## ordered CrSiTe2.5S0.5, two-dimensional crystal
GGA-PBE results
net spin moment: 0.60 μB per atom